Simulation summary

r2SCAN+D3(BJ) gives Ti3Se4Te2 (P-6m2) a formation energy of -0.98 eV per atom.